First-principles data

When SiH4 adsorbed on the clean Ru(10-10) surface (coverage 1.09 per nm², reacted: split into SiH (on Ru) and 3 × H (on Ru), 3 Si-H bonds opened) is calculated with vdW-DF2 (remark: the same calculation in r2SCAN+rVV10 missed its lab check), the adsorption energy of the reacted state relative to the gas-phase molecule (negative if exothermic) is -2.03 eV.

When the gas-phase ligand-exchange reaction ZnCl2 + SiH2Cl2 → ZnHCl + SiHCl3 is calculated with ωB97M-V//ωB97X-D3(BJ) (remark: not checked against measurements), the reaction enthalpy ΔH_r (298 K) is 13.5 kJ/mol, the Gibbs free energy of the products relative to the reactants at 100 °C and 1 bar is 14.1 kJ/mol, the Gibbs free energy of the products relative to the reactants at 200 °C and 1 bar is 13.8 kJ/mol, the Gibbs free energy of the products relative to the reactants at 300 °C and 1 bar is 13.5 kJ/mol and the Gibbs free energy of the products relative to the reactants at 400 °C and 1 bar is 13.0 kJ/mol.